Simulation summary

LaNaO6Zr2 (Cm, no. 8); PBEsol (remark: doubtful: it includes the strain energy of another functional's geometry); formation energy from the elements -3.23 eV per atom
Fe3Ge8Ti (C222, no. 21); SevenNet-0 (machine-learned potential); formation energy from the elements -0.17 eV per atom
Au4NiIn2Sn (Pmm2); PET-OMat-S (machine-learned potential); formation energy from the elements -0.04 eV per atom
GaIn2P3 (Cc, no. 9); MACE-MPA-0 (machine-learned potential); formation energy from the elements -0.29 eV per atom
Lu6ZnGeC2 (P4/mmm); revPBE (remark: doubtful: it includes the strain energy of another functional's geometry); formation energy from the elements -0.47 eV per atom
Hf2SSeTe2 (P3m1, no. 156), P3m1 order with 30% unlike pairs; PBE+D3(BJ); formation energy from the elements -1.15 eV per atom
CrN2Nb (P-6m2, no. 187); PET-OMat-S (machine-learned potential); formation energy from the elements -0.73 eV per atom
C2O6Ti (C222, no. 21); SevenNet-l3i5 (machine-learned potential); formation energy from the elements -1.52 eV per atom
AlGaCdS4, sheet; PBE; formation energy from the elements -0.65 eV per atom
Ag2NbO6Ta (R3, no. 146); r²SCAN+rVV10 (remark: doubtful: it includes the strain energy of another functional's geometry); formation energy from the elements -2.22 eV per atom
Cd2Sn2S3Se (Pm); PBEsol; formation energy from the elements -0.48 eV per atom
InBPSb (P3m1); PBEsol; formation energy from the elements 0.14 eV per atom
F3N3Os2 (C2, no. 5); rev-vdW-DF2; formation energy from the elements -0.55 eV per atom
O8Rb3Ta (I-42m, no. 121); vdW-DF-cx; formation energy from the elements -1.69 eV per atom
Al3As2BPSb (Amm2, no. 38); PET-OMat-S (machine-learned potential); formation energy from the elements -0.24 eV per atom
LiPtGa2 (Fm-3m); PBE; formation energy from the elements -0.62 eV per atom
C2Fe3 (Pnma, no. 62); LDA (remark: doubtful: it includes the strain energy of another functional's geometry); formation energy from the elements 0.02 eV per atom
Cd2ISb (P4/mmm, no. 123); PBE; formation energy from the elements -0.14 eV per atom
O6Pb2SnTi (Amm2, no. 38); PW91; formation energy from the elements -1.95 eV per atom
Ni3Zn4 (C2/m, no. 12); MACE-MPA-0 (machine-learned potential); formation energy from the elements -0.02 eV per atom
As4CHf4 (I4/mmm, no. 139); PBE+rVV10L (remark: doubtful: it includes the strain energy of another functional's geometry); formation energy from the elements -0.29 eV per atom
As4Cd2NbSb (Pmm2, no. 25); revTPSS; formation energy from the elements 0.14 eV per atom
Ge2NbO6Zr (P4/mmm, no. 123); PBE; formation energy from the elements -1.91 eV per atom
C3MoNb5P3 (P3m1, no. 156); PET-MAD-S 1.6 (machine-learned potential); formation energy from the elements -0.62 eV per atom
O13Pb4Sn2Ta2 (Imm2, no. 44); PBEsol; formation energy from the elements -2.00 eV per atom
BiO14Sb3Sn4 (R-3m, no. 166); PW91 (remark: doubtful: it includes the strain energy of another functional's geometry); formation energy from the elements -1.32 eV per atom
Hf2CN (C2/m); r²SCAN; formation energy from the elements -1.66 eV per atom
AsO6PbTa (P312, no. 149); MACE-MPA-0 (machine-learned potential); formation energy from the elements -2.04 eV per atom
CrAlB3 (Cm); SevenNet-0 (machine-learned potential); formation energy from the elements -0.28 eV per atom
Hf2Nb2CN3 (R-3m); optB88-vdW (remark: doubtful: it includes the strain energy of another functional's geometry); formation energy from the elements -1.41 eV per atom
GePt6Si2 (P-62m, no. 189); AM05 (remark: doubtful: it includes the strain energy of another functional's geometry); formation energy from the elements -0.56 eV per atom
Al2AsP (R3m, no. 160); r²SCAN+D3(BJ); formation energy from the elements -0.66 eV per atom